{"compound": "amorphous In-Ga-Zn oxide (In:Ga:Zn = 5:1:6)", "system": "Zn atom (bonded to 4 O; 3.55 Å from the defect) at interstitial H (charge -1; as a hydroxyl; nearest metals Zn at 2.4 Å, Zn at 2.5 Å, In at 2.6 Å, In at 2.6 Å and In at 3.1 Å)", "method": "LAK on r2SCAN geometries", "remark": "such values missed their lab check; a learned potential made the glass; it may ionize in a larger cell; metals trap two of the electrons, and in HSE06 such forms are almost never as stable as charge +1; includes a lasting rearrangement of the glass", "quadrupole coupling C_Q of ⁶⁷Zn [MHz]": -20.9}
{"compound": "In-Ga-Zn oxide (amorphous, 5:1:3 metal atomic ratio)", "system": "O atom (neighbours Ga at 1.89 Å (which has 5 O), Zn at 2.06 Å (5 O), In at 2.10 Å (6 O), In at 2.12 Å (5 O)), defect-free, melt-quenched sample 3, broadened by 1 eV, energy scale aligned to the experimental peak of ZnO", "method": "LAK with a full core hole on r2SCAN geometries", "remark": "not checked against measurements; a learned potential made the glass", "peak cross-section of the O K-edge absorption (1st of 3 peaks) [Mb]": 1.15, "peak cross-section of the O K-edge absorption (2nd of 3 peaks) [Mb]": 0.57, "peak cross-section of the O K-edge absorption (3rd of 3 peaks) [Mb]": 0.58}
{"compound": "superlattice built from repeated rutile TiO₂/SnO₂ (101) bilayers", "system": "1 cation layers alternating with 1, unstressed Pc phase, parent rutile axes", "method": "PBEsol on r2SCAN+rVV10 geometries", "remark": "not checked against measurements", "mean Born effective charge of O along a [e]": -2.52, "mean Born effective charge of O along b [e]": -2.57, "mean Born effective charge of O along c [e]": -2.91}
{"compound": "a free-standing (111) film of 2 cation layers cut from non-polar orthorhombic (Pbcn) Hf0.5Zr0.5O2", "system": "indexed on a 4.9 × 5.7 × 5.2 Å cell, Hf and Zr in alternate planes, bare", "method": "r2SCAN on r2SCAN+rVV10 geometries", "remark": "not checked against measurements; the film left that phase as it relaxed, and what it became depends on the search", "excess energy per surface area (mean of both faces, relative to the crystal) [J/m²]": 1.290, "energy relative to the bulk monoclinic (P21/c) phase [meV per cation]": 1081.0, "magnitude of the difference between its faces' vacuum levels [eV]": 0.02}
{"compound": "MnP-type PdSi(010) with 14.6 O atoms per nm², deposited at random and annealed", "system": "mean of 2 samples, 137 Å² surface cell", "method": "r2SCAN + Boltzmann transport", "remark": "this method missed its lab check on pure metals", "diffuseness 1 - p of electron scattering (share of drift momentum lost, 0 if specular)": 0.828, "added resistivity times thickness per surface of a thick film (averaged over current directions) [μΩ cm nm]": 19.03, "added resistivity times thickness per surface of a thick film (current along [100]) [μΩ cm nm]": 13.58, "added resistivity times thickness per surface of a thick film (current along [001]) [μΩ cm nm]": 24.50}
{"compound": "bare Ru(0001)", "system": "reaction [C4H9S]* + HfCpCl3 → Cl* + [C4H9S]Hf(C5H5)Cl2 (HfCpCl3 = trichloro(cyclopentadienyl)hafnium) at a full inhibitor layer of butanethiol (bound by BuSH → C4H9S* + ½ H2; 5.7 per nm²), 1.57 nm² cell, gas at 10 Pa", "method": "transition-state theory on r2SCAN+rVV10", "remark": "not checked against measurements; from a constrained structure, not a true saddle; with estimated vibrations", "Arrhenius activation energy of the reaction from the adsorbed state (250 °C) [eV]": 4.24, "log10 of the prefactor of the reaction from the adsorbed state in s⁻¹ (250 °C)": 12.0, "log10 of the rate constant of the reaction from the adsorbed state in s⁻¹ (250 °C)": -28.8, "log10 of the reaction probability per collision (250 °C)": -43.3}
{"compound": "gas-phase reaction MoO2Br2 + Si(OOH)(OSiH3)3 → MoO2(OOSi(OSiH3)3)Br + HBr", "system": "second reactant: a molecular model of a hydroperoxide; surface modeled: silica", "method": "ωB97X-D3(BJ)", "Mo-Br distance (reacting bond in the first reactant) [Å]": 2.38, "Mo-Br Mayer bond order (reacting bond in the first reactant)": 1.03, "Hirshfeld charge on the Mo in the first reactant [e]": 0.83, "H-O distance (reacting bond in the second reactant) [Å]": 0.97, "H-O Mayer bond order (reacting bond in the second reactant)": 0.96}
{"compound": "low-density amorphous InGaZnO₄ (4.75 g/cm³)", "system": "O atom (bonded to 1 In, 1 Ga and 1 Zn; 3.45 Å from the defect) at an O vacancy (charge 0; the missing O was bonded to 1 In, 1 Ga and 2 Zn; nearest metals Zn at 2.1 Å, Ga at 2.2 Å, In at 2.3 Å, Zn at 2.4 Å and Zn at 3.0 Å)", "method": "DFT (r2SCAN)", "remark": "such values missed their lab check; a learned potential made the glass", "quadrupole coupling C_Q of ¹⁷O [MHz]": 2.89, "field-gradient asymmetry η": 0.89}